the symmetric Σ17 (530)[001] tilt boundary in bcc Mo with Mn atoms at the interface (1.15 solute atoms per nm²) was studied in GGA-PBEsol (remark: the same calculation in r2SCAN missed its lab check), where its segregation energy at the most favorable segregation site, referenced to the lowest-energy bulk Mo site (negative means segregation is favorable) equals -0.66 eV.